Calculated properties

the gas-phase silylation AlCl3 + Si2Cl6 → Al(SiCl3)Cl2 + SiCl4 was studied in PBE0-D3(BJ)//ωB97X-D3(BJ) (remark: not checked against measurements), where its H(products) − H(reactants) at 298 K equals 54.0 kJ/mol.
the gas-phase ligand exchange TaH2F3 + BH3 → TaH3F2 + BH2F was studied in CCSD(T)//ωB97X-D3(BJ) (remark: not checked against measurements), where its H(products) − H(reactants) at 298 K equals 16.3 kJ/mol.
Within PBE0-D3(BJ)//ωB97X-D3(BJ), the gas-phase ligand exchange Pt(MeCp)(CH3)3 + SiCl4 → Pt(MeCp)(CH3)2Cl + SiCl3CH3 (remark: not checked against measurements) is found to have a H(products) − H(reactants) at 298 K of -8.3 kJ/mol.
Within r2SCAN-D4//ωB97X-D3(BJ), the gas-phase reaction MoO2(acac)2 + SiH3NHSiH3 → MoO2(N(SiH3)2)(acac) + Hacac (second reactant: a molecular model of an imide bridge; surface modeled: silicon nitride; Hacac: acetylacetone (enol), acac: acetylacetonate) (remark: not checked against measurements) is found to have a H(products) − H(reactants) at 298 K of 49.5 kJ/mol.
Within ωB97M-V//ωB97X-D3(BJ), the bimolecular gas-phase exchange NbH3F2 + AlH3 → NbH4F + AlH2F (remark: not checked against measurements) is found to have a H(products) − H(reactants) at 298 K of 41.1 kJ/mol, a Gibbs free energy of the products relative to the reactants at 100 °C and 1 bar of 32.1 kJ/mol, a Gibbs free energy of the products relative to the reactants at 200 °C and 1 bar of 29.6 kJ/mol, a Gibbs free energy of the products relative to the reactants at 300 °C and 1 bar of 27.1 kJ/mol and a Gibbs free energy of the products relative to the reactants at 400 °C and 1 bar of 24.5 kJ/mol.
the gas-phase protolysis Sc(MeCp)3 + N2H4 → Sc(NH2NH)(MeCp)2 + MeCpH (MeCpH: 1-methylcyclopentadiene) was studied in PBE0-D3(BJ)//ωB97X-D3(BJ) (remark: the same calculation in ωB97M-V missed its lab check on transition metals' reaction enthalpies), where its H(products) − H(reactants) at 298 K equals -19.1 kJ/mol.
Al(C2H5)3 + CF3 → Al(C2H4)(C2H5)2 + CHF3 (abstraction, gas phase) was studied in PW6B95-D3(BJ)//ωB97X-D3(BJ), where its H(products) − H(reactants) at 298 K equals -87.5 kJ/mol.
Within ωB97M-V//ωB97X-D3(BJ), the O-transfer channel of the gas-phase Pt(CH3)2(CO) + N2O reaction leading to PtO(CH3)2(CO) + N2 (remark: this method missed its lab check on transition metals' reaction enthalpies) is found to have a H(products) − H(reactants) at 298 K of -50.3 kJ/mol, a Gibbs free energy of the products relative to the reactants at 100 °C and 1 bar of -48.2 kJ/mol, a Gibbs free energy of the products relative to the reactants at 200 °C and 1 bar of -48.0 kJ/mol, a Gibbs free energy of the products relative to the reactants at 300 °C and 1 bar of -48.0 kJ/mol and a Gibbs free energy of the products relative to the reactants at 400 °C and 1 bar of -48.0 kJ/mol.
Within PBE0-D3(BJ)//ωB97X-D3(BJ) (ωB97X-V for some structures), the gas-phase reaction Ru(C2H5)Cp(CO)2 + Si(OH)3(Si(OH)3) → Ru(Si(OH)3)(C2H5)(CO)2 + Si(OH)3(cyclo[CHCHCHCHCH]) (second reactant: a molecular model of an oxygen vacancy, which is an Si-Si bond; surface modeled: silica) (remark: not checked against measurements) is found to have a H(products) − H(reactants) at 298 K of 75.3 kJ/mol.
the protonolysis reaction Mo(OH)3Cl(g) + H2O(g) → Mo(OH)4(g) + HCl(g) was studied in CCSD(T)//ωB97X-D3(BJ) (remark: the same calculation in ωB97M-V missed its lab check on transition metals' reaction enthalpies), where its H(products) − H(reactants) at 298 K equals 72.5 kJ/mol.
Within ωB97M-V//ωB97X-D3(BJ), the homogeneous gas reaction Ta(CH3)3Cl2 + O → Ta(CH2)(CH3)2Cl2 + OH (abstraction by O) (remark: this method missed its lab check on transition metals' reaction enthalpies) is found to have a H(products) − H(reactants) at 298 K of -22.9 kJ/mol, a Gibbs free energy of the products relative to the reactants at 100 °C and 1 bar of -37.7 kJ/mol, a Gibbs free energy of the products relative to the reactants at 200 °C and 1 bar of -41.9 kJ/mol, a Gibbs free energy of the products relative to the reactants at 300 °C and 1 bar of -46.2 kJ/mol and a Gibbs free energy of the products relative to the reactants at 400 °C and 1 bar of -50.6 kJ/mol.
the gas-phase protolysis Hf(N(CH3)2)3Cp + CH3OH → Hf(N(CH3)2)3(CH3O) + CpH was studied in PBE0-D3(BJ)//ωB97X-D3(BJ) (remark: the same calculation in ωB97M-V missed its lab check on transition metals' reaction enthalpies), where its H(products) − H(reactants) at 298 K equals 11.2 kJ/mol.
the bimolecular gas-phase exchange SiH2I2 + SnCl4 → SiHClI2 + SnHCl3 was studied in r2SCAN-D4//ωB97X-D3(BJ) (remark: not checked against measurements), where its H(products) − H(reactants) at 298 K equals -18.8 kJ/mol.
Within r2SCAN-D4//ωB97X-D3(BJ), the protonolysis reaction Ga(C2H5)2I(g) + HI(g) → Ga(C2H5)I2(g) + C2H6(g) is found to have a H(products) − H(reactants) at 298 K of -145.5 kJ/mol.
the gas-phase protolysis Ta(CH3)3(NH2)Cl + NH3 → Ta(CH3)3(NH2)2 + HCl was studied in PW6B95-D3(BJ)//ωB97X-D3(BJ) (remark: the same calculation in ωB97M-V missed its lab check on transition metals' reaction enthalpies), where its H(products) − H(reactants) at 298 K equals 90.9 kJ/mol.
the gas-phase ligand exchange Ni(tmeda)Cl2 + SiH2I2 → Ni(tmeda)ClI + SiH2ClI (tmeda: tetramethylethylenediamine) was studied in PW6B95-D3(BJ)//ωB97X-D3(BJ) (remark: not checked against measurements), where its H(products) − H(reactants) at 298 K equals -29.8 kJ/mol.
the protonolysis reaction BBr2NH2(g) + NH3(g) → BBr(NH2)2(g) + HBr(g) was studied in PBE0-D3(BJ)//ωB97X-D3(BJ), where its H(products) − H(reactants) at 298 K equals -25.6 kJ/mol.
Within PW6B95-D3(BJ)//ωB97X-D3(BJ), the insertion reaction WBr5 + SiCl2 → W(SiBrCl2)Br4 in the gas phase (remark: the same calculation in ωB97M-V missed its lab check on transition metals' reaction enthalpies; strong spin-orbit coupling is left out; the bond is only partly broken in the product) is found to have a H(products) − H(reactants) at 298 K of -165.0 kJ/mol.
Within PW6B95-D3(BJ)//ωB97X-D3(BJ), the bimolecular gas-phase exchange PtHF5 + SiH4 → PtH2F4 + SiH3F (remark: not checked against measurements; a species has a lower, rearranged form; strong spin-orbit coupling is left out) is found to have a H(products) − H(reactants) at 298 K of -574.8 kJ/mol.
the protonolysis reaction Sn(CH3)2F2(g) + HF(g) → Sn(CH3)F3(g) + CH4(g) was studied in PW6B95-D3(BJ)//ωB97X-D3(BJ), where its H(products) − H(reactants) at 298 K equals -64.3 kJ/mol.
the insertion reaction SiH(CH3)3 + GeH2 → CH3GeH2SiH(CH3)CH3 in the gas phase was studied in PBE0-D3(BJ)//ωB97X-D3(BJ), where its H(products) − H(reactants) at 298 K equals -168.4 kJ/mol.
the gas-phase oxidative addition RhCp(CO) + PH3 → RhH(PH2)Cp(CO) was studied in PW6B95-D3(BJ)//ωB97X-D3(BJ) (remark: the same calculation in ωB97M-V missed its lab check on transition metals' reaction enthalpies), where its H(products) − H(reactants) at 298 K equals -161.3 kJ/mol.
Within ωB97M-V//ωB97X-D3(BJ), the gas-phase reaction MoOF4 + Si(OSiH3)3 → MoF4 + Si(O)(OSiH3)3 (second reactant: a molecular model of an E′ centre, which is a threefold Si with an unpaired electron; surface modeled: silica) (remark: not checked against measurements; the pair has a much lower bound form, so the molecule may stay on the site instead) is found to have a H(products) − H(reactants) at 298 K of 38.2 kJ/mol, a Gibbs free energy of the products relative to the reactants at 100 °C and 1 bar of 23.8 kJ/mol, a Gibbs free energy of the products relative to the reactants at 200 °C and 1 bar of 20.5 kJ/mol, a Gibbs free energy of the products relative to the reactants at 300 °C and 1 bar of 17.2 kJ/mol and a Gibbs free energy of the products relative to the reactants at 400 °C and 1 bar of 13.9 kJ/mol.
Within ωB97M-V//ωB97X-D3(BJ), Ta(CH3O)5 + NH2 → Ta(CH3O)4(HCHO) + NH3 (abstraction, gas phase) (remark: this method missed its lab check on transition metals' reaction enthalpies) is found to have a H(products) − H(reactants) at 298 K of -56.4 kJ/mol, a Gibbs free energy of the products relative to the reactants at 100 °C and 1 bar of -58.3 kJ/mol, a Gibbs free energy of the products relative to the reactants at 200 °C and 1 bar of -59.0 kJ/mol, a Gibbs free energy of the products relative to the reactants at 300 °C and 1 bar of -59.7 kJ/mol and a Gibbs free energy of the products relative to the reactants at 400 °C and 1 bar of -60.4 kJ/mol.
the gas-phase protolysis MoI4 + (CH3)2NNH2 → Mo(CH3N(CH3)NH)I3 + HI was studied in ωB97M-V//ωB97X-D3(BJ) (remark: this method missed its lab check on transition metals' reaction enthalpies), where its H(products) − H(reactants) at 298 K equals -22.0 kJ/mol, its Gibbs free energy of the products relative to the reactants at 100 °C and 1 bar equals -16.9 kJ/mol, its Gibbs free energy of the products relative to the reactants at 200 °C and 1 bar equals -15.9 kJ/mol, its Gibbs free energy of the products relative to the reactants at 300 °C and 1 bar equals -15.2 kJ/mol and its Gibbs free energy of the products relative to the reactants at 400 °C and 1 bar equals -14.6 kJ/mol.
Within CCSD(T)//ωB97X-D3(BJ), the bimolecular gas-phase exchange InH2Cl + SiH4 → InH3 + SiH3Cl (remark: not checked against measurements) is found to have a H(products) − H(reactants) at 298 K of 41.9 kJ/mol.
the vapor-phase conversion of Si(CH3)4 and SiH3N(CH3)2 into Si(CH3)3(N(CH3)2) and SiH3CH3 via exchange of ligands was studied in ωB97M-V//ωB97X-D3(BJ) (remark: not checked against measurements), where its H(products) − H(reactants) at 298 K equals -7.4 kJ/mol, its Gibbs free energy of the products relative to the reactants at 100 °C and 1 bar equals -8.8 kJ/mol, its Gibbs free energy of the products relative to the reactants at 200 °C and 1 bar equals -8.8 kJ/mol, its Gibbs free energy of the products relative to the reactants at 300 °C and 1 bar equals -8.7 kJ/mol and its Gibbs free energy of the products relative to the reactants at 400 °C and 1 bar equals -8.5 kJ/mol.
the gas-phase ligand exchange Co(Me-amd)2 + AlH3 → CoH(Me-amd) + AlH2(Me-amd) (Me-amd: N,N'-dimethylacetamidinate) was studied in r2SCAN-D4//ωB97X-D3(BJ) (remark: not checked against measurements), where its H(products) − H(reactants) at 298 K equals -58.6 kJ/mol.
Within r2SCAN-D4//ωB97X-D3(BJ), the protonolysis reaction WO2Cl2(g) + CH3CH2OH(g) → WO2(CH3CH2O)Cl(g) + HCl(g) (remark: the same calculation in ωB97M-V missed its lab check on transition metals' reaction enthalpies) is found to have a H(products) − H(reactants) at 298 K of -5.7 kJ/mol.
the gas-phase reaction of CuI with CH3CH(CH3)OH giving Cu(CH3CH(CH3)O) and HI was studied in r2SCAN-D4//ωB97X-D3(BJ) (remark: the same calculation in ωB97M-V missed its lab check on transition metals' reaction enthalpies), where its H(products) − H(reactants) at 298 K equals 145.0 kJ/mol.
the gas-phase abstraction Rh(MeCp)(chd) + F → Rh(cyclo[CH2CHCHCHCHCH])(MeCp) + HF (chd: 1,3-cyclohexadiene) was studied in ωB97M-V//ωB97X-D3(BJ) (remark: this method missed its lab check on transition metals' reaction enthalpies), where its H(products) − H(reactants) at 298 K equals -222.3 kJ/mol, its Gibbs free energy of the products relative to the reactants at 100 °C and 1 bar equals -233.3 kJ/mol, its Gibbs free energy of the products relative to the reactants at 200 °C and 1 bar equals -236.3 kJ/mol, its Gibbs free energy of the products relative to the reactants at 300 °C and 1 bar equals -239.3 kJ/mol and its Gibbs free energy of the products relative to the reactants at 400 °C and 1 bar equals -242.3 kJ/mol.
gas-phase HI activation by Pt(PF3)3 through oxidative addition to yield PtHI(PF3)3 was studied in r2SCAN-D4//ωB97X-D3(BJ) (remark: the same calculation in ωB97M-V missed its lab check on transition metals' reaction enthalpies; the path may end in a higher isomer of the product), where its H(products) − H(reactants) at 298 K equals -79.6 kJ/mol.